Calculated properties

Q: What does DFT (PBEsol) give for the band of the Ti-O stretch of O bonded to two Al and Ti (mixed with the Al-O stretch of O bonded to two Al and Ti; one mode per cell) at the reacting site after the step O-SiMe3* + TiCl4 → O-TiCl3* + SiMe3Cl (earlier: SiMe3(NMe2) binds at O-H and loses NMe2 as HNMe2) on hydroxylated α-Al2O3(0001) surface with 15.3 bridging OH groups per nm² (1.4 nm² cell) (remark: not checked against measurements; the product may have lower forms)?
A: The integrated IR absorption intensity per cell, polarised along the surface normal is 92 km/mol.